Task: estimate the PBEsol+D3 result for Ga₄PAs₃ (No. 6).
Answer: ΔE_f -0.33 eV/atom

Q: What does LAK give for Al₂Cu₄NbTi (No. 25) (remark: doubtful: it includes the strain energy of another functional's geometry)?
A: The ΔE_f is -0.11 eV/atom.